Calculated properties

With vdW-DF3-opt2, we obtain for HgNH2Cl (Pmma) an energy of formation of -0.4 eV/atom. Calculations on ZrCs2SeCl4 (Cmcm) with r2SCAN yield an energy of formation of -2.1 eV/atom. Experiment gives BaO (Fm-3m) a formation enthalpy of -553.5 kJ/mol. Calculations on BaO (F-43m) with r2SCAN yield an energy of formation of -2.7 eV/atom. With r2SCAN, we obtain for Rh2Mg3Ba (P4/nmm) an energy of formation of -0.3 eV/atom. Calculations on Tl2PdLi (P4/mmm) with r2SCAN yield an energy of formation of -0.2 eV/atom. With r2SCAN, we obtain for BiRbF4 (Cmc2_1) an energy of formation of -2.7 eV/atom. Calculations on KNa2Ag2Cl5 (Immm) with r2SCAN yield an energy of formation of -1.5 eV/atom. With r2SCAN, we obtain for CdNaSb (F-43m) an energy of formation of -0.4 eV/atom. Calculations on TlH3S2 (Pmc2_1) with r²SCAN+rVV10 yield an energy of formation of -0.2 eV/atom. Calculations on Fr2PoO3 (Pnma) with r2SCAN yield an energy of formation of -1.4 eV/atom. With r²SCAN+rVV10, we obtain for Y4Nb3O16As (P-4) an energy of formation of -3.3 eV/atom. Calculations on MgCsCl3 (P6_3/mmc) with r²SCAN+rVV10 yield an energy of formation of -2.4 eV/atom. Calculations on Al3BC (P6_3/mmc) with r²SCAN+rVV10 yield an energy of formation of -0.2 eV/atom. With r2SCAN, we obtain for Ni6GeTe2 (I4mm) an energy of formation of -0.2 eV/atom. With r2SCAN, we obtain for TiScN (P3m1) an energy of formation of -1.4 eV/atom. In the lab, Mo2C (phase not stated) shows a formation enthalpy of -10.9 kcal/mol (298 K). With r2SCAN, we obtain for Mo2C (P-31m) an energy of formation of -0.1 eV/atom. With r2SCAN, we obtain for TaAlO4 (Cmmm) an energy of formation of -3.2 eV/atom. Calculations on BiI2Br (Immm) with r²SCAN+D4 yield an energy of formation of -0.6 eV/atom. With r2SCAN, we obtain for NbTiYO6 (P2_1/c) an energy of formation of -3.4 eV/atom. With r2SCAN, we obtain for Ra2BaAu2 (P4/mbm) an energy of formation of -0.6 eV/atom. Calculations on Li4S (I41/amd) with r²SCAN+rVV10 yield an energy of formation of -0.8 eV/atom. With r2SCAN, we obtain for Au4Rb3 (Ia-3d) an energy of formation of -0.3 eV/atom. With PBE, we obtain for InMg2Li (Fm-3m) an energy of formation of -0.2 eV/atom. Calculations on SnZrSe3 (R3m) with HSE06+D3 yield an energy of formation of -1.1 eV/atom. With r²SCAN+rVV10, we obtain for Zr5Sn2N3 (R-3m) an energy of formation of -1.4 eV/atom. Calculations on Lu2Br2Cl (C2/m) with HSE06+D3 yield an energy of formation of -1.8 eV/atom. With r²SCAN+rVV10, we obtain for natroaphthitalite (KNa3S2O8) an energy of formation of -2.0 eV/atom. In the lab, KVO3 (orthorhombic, Pbcm) shows a formation enthalpy of -1170 kJ/mol. With r²SCAN+rVV10, we obtain for KVO3 (P4mm) an energy of formation of -2.5 eV/atom. Calculations on Al2Ru2Ge (P-3m1) with r2SCAN yield an energy of formation of -0.4 eV/atom. With rev-vdW-DF2, we obtain for Rb2MgBiBr (P4/nmm) an energy of formation of -1.0 eV/atom. Calculations on MoTiP (P-62m) with r2SCAN yield an energy of formation of -1.0 eV/atom. Calculations on TlSe-type InGaSe2 (I4/mcm) with r²SCAN+rVV10 yield an energy of formation of -0.6 eV/atom.